DFT results

Sr$_2$MnO$_6$H$_6$ in P2$_1$/c, #14 by r2SCAN+U, with HSE06's ε∞ -> highest Γ-point phonon frequency including LO–TO splitting 3734 cm^-1, birefringence in the static limit 1.37
Gd3Ga5O12 in Ia-3d by r2SCAN, with HSE06's ε∞ -> highest Γ-point phonon frequency including LO–TO splitting 734 cm^-1
Ti2Si2O7 in C2/m by r2SCAN, with HSE06's ε∞ -> highest Γ-point phonon frequency including LO–TO splitting 1253 cm^-1
TiCrLaCaO$_6$ in Pc, #7 by r2SCAN+U, with HSE06's ε∞ -> highest Γ-point phonon frequency including LO–TO splitting 766 cm^-1, inverse effective dielectric constant (1/ε$_∞$ − 1/ε_0) 0.1661
VGaNaO$_4$ in P2/c, #13 by r2SCAN+U, with HSE06's ε∞ -> highest Γ-point phonon frequency including LO–TO splitting 762 cm^-1, refractive index for light polarised along the slowest principal axis 2.10
Mo$_3$InCd$_2$Se$_8$ in R$\bar{3}$m, #166 by r2SCAN, with PBEsol+U's ε∞ -> highest Γ-point phonon frequency including LO–TO splitting 239 cm^-1, refractive index for light polarised along the slowest principal axis 3.07
V$_3$LiO$_6$ in R3, #146 by r2SCAN+U, with HSE06's ε∞ -> highest Γ-point phonon frequency including LO–TO splitting 832 cm^-1
NiMg$_5$O$_6$ in C2/m, #12 by r2SCAN, with HSE06's ε∞ -> highest Γ-point phonon frequency including LO–TO splitting 705 cm^-1
YWO4 in Cmmm by r2SCAN+U, with HSE06's ε∞ -> highest Γ-point phonon frequency including LO–TO splitting 859 cm^-1
Fe$_2$Ca$_{11}$N$_{10}$ in Cm, #8 by r2SCAN, with HSE06's ε∞ -> highest Γ-point phonon frequency including LO–TO splitting 831 cm^-1
FeSr$_3$Si$_2$O$_8$ in Pmc2$_1$, #26 by r2SCAN+U, with HSE06's ε∞ -> highest Γ-point phonon frequency including LO–TO splitting 987 cm^-1
GdNa$_2$KBr$_6$ in R3, #146 by r2SCAN+rVV10, with HSE06's ε∞ -> highest Γ-point phonon frequency including LO–TO splitting 205 cm^-1
Sr$_2$CuO$_6$H$_6$ in P2$_1$/c, #14 by r2SCAN+U, with HSE06's ε∞ -> highest Γ-point phonon frequency including LO–TO splitting 3697 cm^-1, birefringence in the static limit 0.91
MnMgTe$_2$ in I$\bar{4}$2d, #122 by r2SCAN, with PBEsol+U's ε∞ -> highest Γ-point phonon frequency including LO–TO splitting 269 cm^-1, birefringence in the static limit 0
inverse spinel NiFe2O4 in Imma by r2SCAN+U, with HSE06's ε∞ -> highest Γ-point phonon frequency including LO–TO splitting 707 cm^-1
distorted infinite-layer FeCaO$_2$ by r2SCAN, with HSE06's ε∞ -> highest Γ-point phonon frequency including LO–TO splitting 709 cm^-1
MoNiSr$_2$O$_6$ in I4/m, #87 by r2SCAN+U, with HSE06's ε∞ -> highest Γ-point phonon frequency including LO–TO splitting 819 cm^-1
Ni3Mo2O8(TeO3) in C2/m by r2SCAN, with HSE06's ε∞ -> highest Γ-point phonon frequency including LO–TO splitting 970 cm^-1
WMn$_3$O$_6$ in R$\bar{3}$, #148 by r2SCAN+U, with HSE06's ε∞ -> highest Γ-point phonon frequency including LO–TO splitting 806 cm^-1, birefringence in the static limit 1.35
Sr3Fe2O5 in Immm by r2SCAN, with HSE06's ε∞ -> highest Γ-point phonon frequency including LO–TO splitting 659 cm^-1, birefringence in the static limit 0.183
Ge$_2$MoO$_6$ in C2/c, #15 by r2SCAN+U+rVV10, with HSE06's ε∞ -> highest Γ-point phonon frequency including LO–TO splitting 1008 cm^-1, total width Δω of the hyperbolic spectral ranges 525 cm^-1
R-phase FeBiO$_3$ by r2SCAN+U, with HSE06's ε∞ -> highest Γ-point phonon frequency including LO–TO splitting 654 cm^-1, refractive index for light polarised along the slowest principal axis 2.56
Ta$_2$CoMg$_2$O$_8$ in C2/c, #15 by r2SCAN, with HSE06's ε∞ -> highest Γ-point phonon frequency including LO–TO splitting 851 cm^-1, birefringence in the static limit 0.841
Ti$_7$Fe$_9$O$_{24}$ in P1, #1 by r2SCAN+U+rVV10, with HSE06's ε∞ -> highest Γ-point phonon frequency including LO–TO splitting 754 cm^-1